Simulation summary

According to HSE06@PBE, the (110) surface of Cs3BrI2 (space group P4/mmm) (6.3 Å film) has a CBM depth below vacuum of 1.21 eV. According to HSE06@PBE, a (10-10)-cut slab of ZnSe (zinc selenide) (t ≈ 14 Å, outermost Se atoms replaced with S) has an ionisation energy of 6.46 eV. At the PBE level, substitutional Bi on the Ge site in SrLi2GeS4 (space group I-42m, #121) (1-in-4 doping, with +0.8% equibiaxial strain parallel to (001)) (remark: doubtful: it includes the strain energy of another functional's geometry) shows an energy of substitution of 2.23 eV. At the PET-OMat-S (machine-learned potential) level, a neutral Si vacancy (site 1 of 3) in Ta2Si3C5 (space group R3m) (40-atom cell, from the pure elements) shows an E_form of 4.17 eV. Measurements on Fe (Im-3m) find a C44 of 118 GPa (cubic, single crystal, 298 K, adiabatic), an ordered moment of 2.2 μB (for Fe, polarized neutron diffraction), a Poisson's ratio of 0.28 (α, bcc), a longitudinal speed of sound of 5.85 km/s (polycrystal, 293 K), a transverse speed of sound of 3.25 km/s and a Debye temperature of 467 K (α, bulk). At the r2SCAN level, bcc Fe (space group Im-3m, #229) shows an elastic stiffness c44 of 105.3 GPa, a maximum site-projected spin moment of 2.802 μ_B, a Poisson's ratio (Hill) of 0.324, a longitudinal sound velocity vl (polycrystalline) of 5.767 km s⁻¹, a transverse wave speed cT in a polycrystalline solid of 2.941 km s⁻¹ and a ΘD (elastic) of 430.0 K. According to vdW-DF, substitutional Mo on the Ta site in WC-type TaC (1-in-18 replacement) (remark: doubtful: it includes the strain energy of another functional's geometry) has an energy of substitution of 0.20 eV. At the LDA level, the neutral Al vacancy (site 4 of 4) in Al4N3P (space group Pm, #6) (+1.5% biaxial strain in the (001) plane of the ordered structure, 32-atom supercell) shows a M_tot per cell of 0.990 μ_B and a maximum site-projected spin moment of 0.126 μ_B. At the PET-OMat-S (machine-learned potential) level, the (0001) face of C40 NbSi2 (space group P6422, #181) (d_slab = 11.0 Å) shows a surface energy per unit area of 1.87 J/m^2. According to PBE, the (0 0 1) face of Ni-Al compound NiAl2 (space group Immm, #71) (d_slab = 8.0 Å) has a density of states within about 0.2 eV of the Fermi energy of 0.571 states/eV per atom. According to r2SCAN, substitutional Zn on the In site in TlSe-type InTlSe2 (1-in-8 replacement) has an a-axis lattice constant of 8.066 Å, a lattice parameter c of 6.885 Å, an average distance from the dopant site to its 4 nearest neighbors of 2.522 Å and a ΔV_atom/V_atom of -3.021 %. According to SevenNet-0 (machine-learned potential), Hf3ZrO8 (space group Immm) has a Hill shear modulus of 90.13 GPa, a Hill Young's modulus EH of 233.8 GPa, a Poisson's ratio (Hill) of 0.297, a longitudinal sound velocity vl (polycrystalline) of 6.206 km s⁻¹, a transverse wave speed cT in a polycrystalline solid of 3.333 km s⁻¹ and a ΘD (elastic) of 472.8 K. In experiments on MgO (Fm-3m), the ionisation energy is 6.7 eV (MIES). According to PBEsol, the (0 0 1) face of rock salt MgO (d_slab = 10.5 Å) has an ionisation energy of 5.27 eV. At the PBEsol level, the (1 0 0) face of Cu2BaPAs (space group I4mm, #107) (d_slab = 4.1 Å) shows a mean nearest-neighbour (NN) spacing of 2.440 Å, a distance between the top and bottom atomic planes of the slab of 4.190 Å and a shortest interatomic distance of 2.237 Å. At the PBE level, the (11-20) face of Rh-Co compound RhCo (space group R-3m, #166) (d_slab = 4.0 Å) shows a surface energy per unit area of 2.22 J/m^2. At the optB88-vdW level, Ta2NbGe6 (tantalum niobium germanide) (space group C222, #21) shows a density of states within about 0.2 eV of the Fermi energy of 0.379 states/eV per atom. At the r2SCAN level, the (001) surface of MnS2 (space group Pa-3) (5.4 Å film) shows an electron work function of 4.40 eV.